When ZnCdSn₆Te₈ [I4/mmm] is calculated with r2SCAN, the DOS near EF (about ±0.4 eV) is 0.178 states/eV per atom.

When Mg2Zn2S3Se [Amm2] is calculated with MACE-MPA-0 (machine-learned potential), the mean atomic volume is 22.6 A^3/atom.

We ran PET-OMat-S (machine-learned potential) on the (001) surface of CuPtBiS3 [P212121] (6.2 Å film) and found that its surface formation energy is 0.25 J m⁻².

We ran r2SCAN on L12 TiRh₃ and found that its DOS near EF (about ±0.2 eV) is 0.858 states/eV per atom and its mean Fermi speed is 4.267 10⁵ m/s.